First-principles data

When an O atom (bonded to 1 Ga and 2 Zn; 2.49 Å from the defect) at an O vacancy holding two H (charge +2; as one H on metal and a hydroxyl; the missing O was bonded to 2 In, 1 Ga and 1 Zn; nearest metals In at 2.0 Å, Zn at 2.1 Å, Ga at 2.3 Å, In at 2.8 Å and Zn at 3.2 Å) in InGaZnO₄ in the amorphous state is calculated with r2SCAN (remark: not checked against measurements; a learned potential made the glass; without the cell's charged background, about 0.2 eV higher per unit of positive charge; with the core hole its sign may differ), the O 1s XPS binding energy shift (initial-state approximation) referenced to the mean of all O sites in the defect-free film is -0.04 eV and the initial-state ΔBE(O 1s) vs. the same atom without the defect is 0.24 eV.